First-principles data

Crystal	Space group	Case	Method	Remark	Result
hexagonal Y2CS(11-20) surface	P6_3/mmc	3.7 Å thick layer	r2SCAN meta-GGA	-	ionization energy 3.26 eV
orthorhombic ZnAu5Pd2	Pbam	-	r2SCAN meta-GGA	-	E_f -0.20 eV atom⁻¹
tetragonal CuTa4Te4Se4	I-4m2	neutral vacancy on the Te sublattice (V(Te)), 26 atoms per supercell, pure elements as reference	PET-OMat-S (machine-learned potential)	-	defect formation energy 1.78 eV
YFeGe2	R-3m	(11-20) surface, 4.0 Å film	HSE06 hybrid DFT	not the ground state; doubtful: it includes the strain energy of another functional's geometry	specific surface energy 0.89 J/m²